AgAl2Cu2Ir3 (space group Pmmm) by MACE-MPA-0 (machine-learned potential) → lowest zone-center optical phonon frequency (negative if imaginary) 73.24 cm^-1
Bi2HfP2Ti3 (space group P3m1) by DFT (PBEsol) → volume per atom 18.9 A^3/atom
Hf2S4Se2Ti (space group Cm), +1% biaxial (001) strain at constant perpendicular cell length by HSE06+D3 → theoretical lowest direct band-gap energy E_dir 1.214 eV, strain-induced change in total energy 1.905 meV/atom, mean in-plane normal stress in the tension-positive convention 1.570 GPa
discandium carbide (space group P-3m1) by HSEsol → volume per atom 17.6 A^3/atom
Pb2Mg2SSe3 (space group P3m1), on the lattice of Pb2Cd2SSe3 by HSE12 → theoretical lowest direct band-gap energy E_dir 2.545 eV
C2Hf3S2Ti (space group P-3m1), ordered P-3m1 structure with 20% unlike-atom pairs by PET-MAD-S 1.6 (machine-learned potential) → volume per atom 14.3 A^3/atom
Co6PdRu (space group Pmm2) by PBEsol+SOC → density of states within about 0.2 eV of the Fermi energy 1.127 states/eV per atom, largest atomic spin magnetic moment 1.654 Bohr magnetons, largest magnitude of the atomic orbital moment μL 0.072 Bohr magnetons
Ti2C (space group P-3m1) by OFR2 → volume per atom 13.1 A^3/atom
Au2MgS2Se2Si (space group C2) by DFT-LDA → harmonic mean of the directional hole effective masses 0.966 mₑ
Al4GePt (space group P4/mmm) by DFT-LDA → density of states within about 0.2 eV of the Fermi energy 0.235 states/eV per atom
C6Ta5 (space group Cmmm) by DFT (r2SCAN) (remark: doubtful: the cells may differ in a second way, such as a distortion that only some of them made, so their differences needn't come from the stated change) → volumetric mass density 12.22 g/cm3, lattice constant b 28.50 angstrom
MgPd5AlGa (space group I4mm) by hybrid DFT (HSE06) → density of states within about 0.2 eV of the Fermi energy 0.275 states/eV per atom